DFT results

| Crystal | Symmetry | Case | Method | Surface energy [J/m²] |
|---|---|---|---|---|
| Al1 As1 P1 Tl1(11$\bar{2}$0) surface | No. 156 | thickness t = 4.1 Å | MACE-MPA-0 (machine-learned potential) | 0.41 |
| Pb4S3Se | R-3m | (11-20) surface, 6.3 Å film | GGA-PBEsol | 0.63 |